First-principles data

PBEsol gives the neutral F interstitial (F_i) in MoO8SiY2 (space group #5) (24-atom supercell) (remark: doubtful: it relaxed to a cell whose proportions differ from the given one's by over 8%) a computed maximum bandgap in the neighbourhood of the Fermi energy of 2.070 eV and a computed HOMO-LUMO energy gap ΔE_HL of 0.000 eV.

HSE06 gives the (100) surface plane of BiPd7Te2 (space group #139) (d_slab = 8.7 Å) a D(E) averaged from about 0.2 eV below to about 0.2 eV above E_F of 0.360 states/eV per atom.

BLYP+D3(BJ) predicts that the (010) surface plane of Cs2H5N (space group #8) (d_slab = 4.4 Å) has a surface energy γ of 0.2 J/m².

HSE06 predicts that Co substituting for B in SrB2PtO6 (space group R-3) (1 in 8) (remark: doubtful: two programs disagree under PBEsol) has a computed maximum bandgap in the neighbourhood of the Fermi energy of 3.009 eV, a computed HOMO-LUMO energy gap ΔE_HL of 3.009 eV, a cell spin magnetic moment of 4 μ_B and a highest spin magnetic moment among all atomic sites of 2.978 μ_B.

HSE06 gives ordered CsTiTe0.5Se1.5 (space group #1) a volume of 38 Å3/atom.

HISS gives the (110) surface plane of Cl3FrTl (space group #225) (d_slab = 7.8 Å) (remark: doubtful: it includes the strain energy of another functional's geometry) a surface energy γ of 0.1 J/m².

r²SCAN+rVV10 gives beta-cobalt pyroarsenate (space group #12) (remark: doubtful) a CBM effective mass of 7.71 m_e.

evGW@r²SCAN gives AlLiO6Si2 (space group #21) a computed VBM–CBM gap of 9.1 eV.

HSE06 predicts that substitutional W on the Ti site (W_Ti) in Nb5Ti (space group #12) (site fraction 1/4) has a D(E) averaged from about 0.4 eV below to about 0.4 eV above E_F of 1.111 states/eV per atom.

PET-OMat-S (machine-learned potential) gives substitutional Pd on the Cr site (Pd_Cr) in C15 Cr2Nb (space group #227) (site fraction 1/16) a substitution energy of 0.4 eV.

rSCAN gives C2Hf3NbSi2 (space group #156) a D(E) averaged from about 0.4 eV below to about 0.4 eV above E_F of 0.395 states/eV per atom.

r2SCAN predicts that the (100) surface plane of Au2InNi (space group #139) (d_slab = 8.1 Å) has a surface energy γ of 1.0 J/m².

HSE06 gives the (10-10) surface of KIBr2 (space group R-3m) (9.1 Å film) an average nearest-neighbor distance ⟨d_NN⟩ of 2.803 Å, a geometric slab thickness excluding atomic radii of 9.733 Å and a shortest interatomic distance of 2.599 Å.

revTPSS predicts that substitutional Te on the S site (Te_S) in monazite-type calcium sulfate (site fraction 1/4) (remark: doubtful: it includes the strain energy of another functional's geometry) has a substitution energy of 3.4 eV.

r2SCAN gives the (10-10) surface plane of As2SiTi3Zr3 (space group #189) (d_slab = 12.0 Å) a D(E) averaged from about 0.2 eV below to about 0.2 eV above E_F of 0.831 states/eV per atom.

r2SCAN predicts that AlMg6Zn (space group #187) has a cell parameter a of 6.162 Å and a unit cell dimension c of 4.899 Å.

HSE06 gives ordered Mg0.5Hg0.5O (space group #166) a computed maximum bandgap in the neighbourhood of the Fermi energy of 3.294 eV and a computed HOMO-LUMO energy gap ΔE_HL of 3.294 eV.

SevenNet-l3i5 (machine-learned potential) gives the (100) surface plane of ordered Zr0.5Ti0.5AsTe (space group #44) (d_slab = 5.4 Å) a surface energy γ of 0.8 J/m².

rVV10 predicts that ordered In0.875Ga0.125Te0.375Se0.625 (space group #156) has a computed HOMO-LUMO energy gap ΔE_HL of 0.047 eV.

N12 predicts that substitutional P on the O site (P_O) (next to 1 Ru) in layered perovskite distrontium ruthenate (site fraction 1/20) (remark: doubtful: it includes the strain energy of another functional's geometry) has a substitution energy of 5.2 eV.

LDA gives substitutional Sb on the Ti site (Sb_Ti) in N4Ti2Zr (space group #63) (25% Sb-doped) a D(E) averaged from about 0.4 eV below to about 0.4 eV above E_F of 0.154 states/eV per atom.

r2SCAN predicts that a neutral O vacancy in MgH6Cu3O6Cl2 (space group P-3m1) (36-atom cell, from the pure elements) has an energy of formation of 3.5 eV.

HSE06 predicts that a film with its surfaces parallel to the (001) planes of CrRh2 (~11 Å thick, outermost Cr replaced by Mo) has a workfunction of 5.0 eV.

r2SCAN predicts that Hg3Zn5S6Se2 (space group P3m1) has a cell parameter a of 3.957 Å and a unit cell dimension c of 26.62 Å.

r2SCAN predicts that RuCo2CuAl4 (space group P4/mmm) has a D(E) averaged from about 0.4 eV below to about 0.4 eV above E_F of 0.319 states/eV per atom.

HLE16 gives substitutional Ge on the Ga site (Ge_Ga) in Ga2SSe2 (space group #109) (site fraction 1/12) (remark: doubtful) a cell spin magnetic moment of 1.002 μ_B.

HSE06 gives Eu substituting for La in MgLa2GeO6 (space group R-3) (1 in 6) (remark: doubtful: it includes the strain energy of another functional's geometry) a substitution energy of 1.9 eV.

evGW0@r²SCAN predicts that substitutional Pd on the Al site (Pd_Al) in YAP (yttrium orthoaluminate) (25% Pd-doped) (remark: doubtful) has a computed maximum bandgap in the neighbourhood of the Fermi energy of 3.033 eV.

r2SCAN gives substitutional Al on the Ga site (Al_Ga) in Ba2Ga4Pt5 (space group #69) (site fraction 1/12) a substitution energy of -0.3 eV.

Experiment gives MnCO3 (rhodochrosite, R-3c) a density of 3.6 g/cm³. HSE06 gives MnCO3 (manganese carbonate) (space group #13) (remark: not the ground state) a cell parameter a of 3.823 Å, a lattice parameter b of 4.800 Å, a unit cell dimension c of 6.138 Å, a ρ_calc of 3.539 g/cm³, an average nearest-neighbor distance ⟨d_NN⟩ of 1.456 Å and a lattice parameter β (conventional cell) of 106.7 °.

PBEsol gives a neutral P vacancy (V_P) (next to 2 Ga and 2 In) in ordered In0.75Ga0.25P0.5Sb0.5 (space group #6) (32-atom supercell, referenced to the pure elements) an energy of formation of 0.9 eV.

r2SCAN gives substitutional La on the Sr site (La_Sr) in Ag4Sn3Sr2Zn (space group #21) (site fraction 1/6) a substitution energy of -0.5 eV.